Simulation summary

According to transition-state theory on RPBE with PBEsol's prefactor, an individual Ru adatom at the Hf(0001) B-step with triangular microfacets (remark: the same calculation in r2SCAN+rVV10 missed its lab check on barriers; the adatom is metastable, as it's lower once it enters or rearranges the surface; the program warned about an electronic state; the prefactor is assumed, and may be tenfold off) has an exchange rate per path for step descent at 25 °C of 1.4e+06 s⁻¹, an exchange rate per path for step descent at 100 °C of 2.7e+07 s⁻¹, an exchange rate per path for step descent at 250 °C of 7.7e+08 s⁻¹ and an exchange rate per path for step descent at 400 °C of 5e+09 s⁻¹.
According to transition-state theory on RPBE with PBEsol's prefactor, an individual Nb adatom at the Rh(111) B-step with triangular microfacets (remark: the same calculation in r2SCAN+rVV10 missed its lab check on barriers; the adatom is metastable, as it's lower once it enters or rearranges the surface; the prefactor is assumed, and may be tenfold off; only a scale, as the barrier is under 3 kT) has an exchange rate per path for step descent at 25 °C of 9.9e+11 s⁻¹, an exchange rate per path for step descent at 100 °C of 1.2e+12 s⁻¹, an exchange rate per path for step descent at 250 °C of 1.5e+12 s⁻¹ and an exchange rate per path for step descent at 400 °C of 1.8e+12 s⁻¹.
According to transition-state theory on r2SCAN+rVV10, an individual Mg adatom at the Ag(111) B-step with triangular microfacets (remark: this method missed its lab check on barriers; the prefactor is assumed, and may be tenfold off; only a scale, as the barrier is under 3 kT) has an exchange rate per path for step descent at 250 °C of 1.5e+11 s⁻¹ and an exchange rate per path for step descent at 400 °C of 2.7e+11 s⁻¹.
At the transition-state theory on r2SCAN+rVV10 level, a single Pd adatom at an A step (with a square microfacet) of Re(0001) (remark: this method missed its lab check on barriers; the prefactor is assumed, and may be tenfold off) shows an exchange rate per path for step descent at 25 °C of 0.046 s⁻¹, an exchange rate per path for step descent at 100 °C of 27 s⁻¹, an exchange rate per path for step descent at 250 °C of 37000 s⁻¹ and an exchange rate per path for step descent at 400 °C of 2.1e+06 s⁻¹.
According to transition-state theory on r2SCAN+rVV10 with PBEsol's prefactor, a single Pd atom adsorbed at a close-packed step of Nb(110) (remark: this method missed its lab check on barriers; the program warned about an electronic state; the slab's magnetism may be an artefact; the prefactor is assumed, and may be tenfold off) has an exchange rate per path for step descent at 25 °C of 0.19 s⁻¹, an exchange rate per path for step descent at 100 °C of 73 s⁻¹, an exchange rate per path for step descent at 250 °C of 66000 s⁻¹ and an exchange rate per path for step descent at 400 °C of 2.9e+06 s⁻¹.